Computed values

[DFT-HSE06] MoTe₂ (P-6m2), 2D sheet, 4 monolayers (remark: doubtful): mean electron effective mass = 0.46 m_e
[HSE06+D3(BJ)] YBr3 (R-3), sheet, 2 layers: mean electron effective mass = 1.14 m_e
[WC] Pb₅SSe₂Te₂ (Immm) (remark: doubtful): mean electron effective mass = 0.15 m_e
[DFT-r2SCAN] In₂Al₂PAs₃ (Cmm2): mean electron effective mass = 0.11 m_e
[HSE12] BeCd₂O₃ (Cmc2₁): mean electron effective mass = 0.30 m_e
[PBEsol+D3] berndtite (SnS₂) (P-3m1), 2D sheet, 3 monolayers: mean electron effective mass = 0.37 m_e
[BEEF-vdW] InSbTe₃ (Pnma), 2D sheet, 4 monolayers: mean electron effective mass = 0.31 m_e
[DFT-PBEsol] InAlS₂ (Ima2): mean electron effective mass = 0.31 m_e